Computed values

ωB97M-V//ωB97X-D3(BJ) gives the gas-phase dissociative electron attachment e⁻ + SePhCl → SePh⁻ + Cl (remark: not checked against measurements) a thermochemical threshold energy at 0 K of 0.31 eV. HSE06 hybrid DFT predicts that C on Si's site next to interstitial C in 4H-SiC in P63mc (4H polytype, charge -1, spin 1/2, on the quasi-cubic site of Si, about Cs symmetry, nucleus: C with 3 C at 1.43 to 1.54 Å, part of the defect and with the most spin) has an isotropic ¹³C hyperfine coupling a of 87.5 MHz, an axial ¹³C hyperfine coupling b (A∥ = a + 2b) of 60.1 MHz, a net spin on the atom (in its Voronoi cell) of 0.571 electrons, a net s spin on the atom (in its PAW sphere) of 0.023 electrons and a net p spin on the atom (in its PAW sphere) of 0.326 electrons. transition-state theory on r2SCAN+rVV10 gives a single Zr adatom on θ-TaN(0001), with a full layer of NH in the places of the next N (remark: this method missed its lab check on barriers; it has partly or wholly broken a bond of the surface; the program warned about an electronic state; the slab's magnetism may be an artefact; an idealized termination; the prefactor is assumed, and may be tenfold off) a rate per path of hopping in the easiest direction (25 °C) of 3.1e-14 s⁻¹, a rate per path of hopping in the easiest direction (100 °C) of 7.5e-09 s⁻¹, a rate per path of hopping in the easiest direction (250 °C) of 0.011 s⁻¹ and a rate per path of hopping in the easiest direction (400 °C) of 31 s⁻¹. r2SCAN-D4//ωB97X-D3(BJ) predicts that the gas-phase proton-transfer reaction GeH4 + CH3C(O)OH → GeH3OC(CH3)(O) + H2 has a reaction enthalpy at 298 K of -26.4 kJ/mol. ωB97X-D3(BJ) gives the transition state of the gas-phase abstraction NbH3Cp2 + NH2 → NbH2Cp2 + NH3 (reaction path with 2S+1 = 2) a magnitude of the imaginary frequency of 112 cm-1, a total Hirshfeld charge on the first reactant's atoms of 0.05 e and a net spin population on the first reactant's atoms of 0.14. HSE06 hybrid DFT predicts that the Ga_Al centre near the interface of Al2O3-capped Al0.25Ga0.75N(0001) (a-Al2O3/Al0.25Ga0.75N(0001) Ga-face, interface 1, 4.8 Å into the a-Al2O3, site bonded to 4 O) (remark: one site in one model) has a net spin moment (charge state -1) of 1 μB, a length of the Ga atom's shortest bond, to O (charge state -1) of 1.863 Å, an intrinsic atomic orbital (IAO) charge of the Ga atom (charge state -1) of 0.82 e and a largest Hirshfeld spin of one atom, on Ga (charge state -1) of 0.49 μB. binary-encounter-Bethe (BEB) theory on Hartree-Fock orbitals with an ωB97M-V threshold predicts that gaseous SeCl(OMe) (name: chloro(methoxo)selenium) (remark: this method missed its lab check) has a peak total electron-impact ionization cross section of 11.0 Å². r2SCAN on HSE06 geometries gives a nearest-neighbor Ga_Al–Ga_Al pair in corundum (alumina) (charge +1, spin 1/2, about C1 symmetry, nucleus: Al with 6 O at 1.85 to 1.97 Å, 3.31 Å from the atom with the most spin) (remark: the sign means little, as η is near 1) a quadrupole coupling eQVzz/h of ²⁷Al of 1.83 MHz. harmonic transition-state theory on RPBE//rev-vdW-DF2 predicts that the reaction Ru(chd)(CO)3* → Ru(CO)3* + chd* on Al-terminated RuAl(100) precovered with 6.2 CH3 per nm² (1.61 nm² cell, chd: 1,3-cyclohexadiene) (remark: DFT didn't follow the whole path; may be too fast, as any rise to the separated fragments isn't counted; the reactant is unbound in this method, so this means little) has a log10 of the forward rate constant in s⁻¹ (200 °C) of -11.1, a log10 of the forward rate constant in s⁻¹ (300 °C) of -7.0 and a log10 of the forward rate constant in s⁻¹ (400 °C) of -4.0. LC-ωPBE-D3(BJ)/SMD//B3LYP-D4 predicts that the aqueous Si-Si bond oxidation reaction SiH2(SiH3)-SiH3 + H2O2 (cluster model of silicon) (6 additional explicit water molecules, 1 M etchant, stepwise oxidation) (remark: this method missed its lab check; the change with temperature is unreliable) has a log10 of the Eyring rate per bond in s⁻¹ (80 °C, 1 mol/L of etchant) of -10.0. r2SCAN+rVV10//rev-vdW-DF2 gives NH2NH* → NHNH* + H* on Rh(100) (remark: the same calculation in rev-vdW-DF2 missed its lab check) an activation barrier from the adsorbed reactant of 0.62 eV. HSE06 (relaxed in HSE06) predicts that a substitutional chlorine impurity (Cl_O) in amorphous In-Ga-Zn-O of composition In:Ga:Zn = 1:1:4 (Fermi level at the conduction-band minimum, relative to ½Cl2 and ½O2) (remark: a learned potential made the glass; not checked against measurements) has a standard deviation over sites of the formation energy (charge +1) of 0.75 eV. r2SCAN meta-GGA gives Mg on In's site next to Si on In's site in zinc-blende InP in F-43m (charge 0, Cs symmetry, local vibrational mode: the 5th highest of 12 found about its light atoms) (remark: further local modes may be missing; may lie within the host's longitudinal optical band) a harmonic wavenumber of 357 cm-1 and a harmonic wavenumber (²⁶Mg in place of ²⁴Mg at the defect's Mg) of 353 cm-1. HSE06 hybrid DFT predicts that Sc on Hf's site next to Y on Zr's site in HfZrO4 in Pc (an ordered alloy, in its lowest form at each charge) (remark: the pair may not be bound; not checked against measurements) has a transition level above the valence band top at a hydrostatic volume change of -1.5% (0/-2) of 1.042 eV, a transition level above the valence band top at a hydrostatic volume change of +1.5% (0/-2) of 1.100 eV, a transition level above the valence band top at -2% biaxial strain in the (001) plane (0/-2) of 1.055 eV, a transition level above the valence band top at +2% biaxial strain in the (001) plane (0/-2) of 1.093 eV, a transition level above the valence band top at -1% strain under uniaxial stress along [100] (0/-2) of 1.062 eV and a transition level above the valence band top at +1% strain under uniaxial stress along [100] (0/-2) of 1.077 eV. HSE06 hybrid DFT gives Ag on Ti's site in tetragonal SrTiO3 in I4/mcm (net spin 1 μB at charge -2 and 0 μB at charge -3) (remark: depends on the cell's size; may include a distortion of the host itself; such values missed their lab check) a relaxation energy (charge -2, from the geometry of charge -3) of 1.08 eV, a Huang Rhys factor (charge -2, from the geometry of charge -3) of 37, an effective phonon energy (charge -2, along the -2/-3 configuration coordinate) of 23 meV, a relaxation energy (charge -3, from the geometry of charge -2) of 1.04 eV, a Huang Rhys factor (charge -3, from the geometry of charge -2) of 36 and an effective phonon energy (charge -3, along the -2/-3 configuration coordinate) of 22 meV. DD-PBE0 on HSE06 geometries predicts that a nearest-neighbor Li_i–Al_Hf pair in monoclinic hafnium oxide in #14 (charge +1, spin 1/2, about C1 symmetry, nucleus: O with 3 Hf at 2.09 to 2.17 Å and 1 O at 2.17 Å, 2.17 Å from the atom with the most spin) has an isotropic ¹⁷O hyperfine coupling a of -68.6 MHz, an axial ¹⁷O hyperfine coupling b (A∥ = a + 2b) of -73.0 MHz, a quadrupole coupling eQVzz/h of ¹⁷O of -6.27 MHz and a net spin on the atom (in its Voronoi cell) of 0.441 electrons. r2SCAN+rVV10 with HSE06 band edges gives the Sc_Ga defect in GaSb (gallium antimonide) an only stable charge of 0.00 e. HSE06 on r2SCAN geometries predicts that a Zn atom (bonded to 3 O; to 4 O without the defect; 2.56 Å from the defect) at an O vacancy holding one H (charge -1; as H on metal; the missing O was bonded to 1 Ga and 3 Zn; nearest metals Ga at 1.8 Å, Zn at 2.6 Å, Zn at 2.6 Å, Zn at 2.7 Å and Ga at 2.8 Å) in amorphous Ga-Zn-O with Ga:Zn = 1:1 (remark: such values missed their lab check; a learned potential made the glass; metals trap two of the electrons; includes a lasting rearrangement of the glass; the sign means little, as η is near 1) has a quadrupole coupling C_Q of ⁶⁷Zn of -19.4 MHz. ωB97M-V/SMD//B3LYP-D4 predicts that TS1 of aqueous Si–N scission by HF2⁻ with NH4⁺ in the SiN cluster model Si(NHSiH3)(OH)2–NHSiH3 (3 further explicit waters, etchant at 1 mol/L, its parts already together, associative path; at this point: Si-F forms) has a Si-N Wiberg bond order (bond to the leaving group) of 0.75, an intrinsic atomic orbital charge on the central Si of 1.82 e, an intrinsic atomic orbital charge on the leaving N of -1.19 e and a Si-F Wiberg bond order (forming bond) of 0.17. r2SCAN on HSE06 geometries gives the Cr_Mg defect in MgO (magnesium oxide) (charge 0, spin 2, about D4h symmetry, nucleus: O with 5 Mg at 2.05 to 2.11 Å and 1 Cr at 2.17 Å, 2.17 Å from the atom with the most spin, mean of 4 alike) (remark: in a test radical the isotropic part was over 25% off the all-electron value) an isotropic ¹⁷O hyperfine coupling a of -11.0 MHz and an axial ¹⁷O hyperfine coupling b (A∥ = a + 2b) of -0.59 MHz. r2SCAN+rVV10 predicts that an N atom (in C6H16N2Ti; bonded to 2 C and Ti; one of 2 alike) of the adsorbed product of the step O-H* + O-Ti(NEtMe)3* → (O)2Ti(NEtMe)2* + HNEtMe (earlier: Ti(NEtMe)4 binds at O-H and loses NEtMe as HNEtMe) on anatase TiO2(001) hydroxylated to 4.7 terminal OH groups/nm² (surface concentration Γ = 0.78 nm⁻²) (remark: the real surface's full reconstruction is left out; the product may have lower forms) has a bond length N-C of 1.45 Å, a bond length N-Ti of 1.88 Å and a height above the adsorbate-free surface's top heavy atom of 2.5 Å. DD-PBE0 gives interstitial H in amorphous In-Sn-Zn oxide (In:Sn:Zn = 1:1:1) (Fermi level at the conduction band minimum, against ½H2) (remark: a learned potential made the glass; not checked against measurements) a standard deviation over sites of the formation energy (charge +1) of 0.19 eV and a standard deviation over sites of the formation energy (charge -1, counting only the hydride at -1) of 0.54 eV. HISS predicts that defect complex of an oxygen vacancy and an added nitrogen atom near the a-SiO2/a-InGaZnO4 heterointerface (at a depth of 6.4 Å in amorphous InGaZnO4 from interface 1) (remark: one site in one model; shallow levels aren't counted; the defect moves or rebonds away from this site; includes a wider rearrangement of the stack; a more oxidized form may be more stable) has a stable charge with the Fermi level at the VBM of amorphous InGaZnO4 of 5 e. r2SCAN molecular dynamics gives the recoil ejection of OH from the surface of trimethylsilylated α-cristobalite SiO2(101) (2.4 OSiMe3/nm², 2.4 OH/nm²) (recoil group: whole OH, direction: outward normal, surface attachment: 1 O-Si bond, depth of group's O below highest atom: 4.38 Å, cell: 1.63 nm², temperature: 0 K) (remark: not checked against measurements) an outward kinetic energy left to the OH once it has escaped (estimated after a recoil of 7.402 eV) of 0.23 eV and an outward kinetic energy left to the OH once it has escaped (estimated after a recoil of 8.72 eV) of 1.83 eV.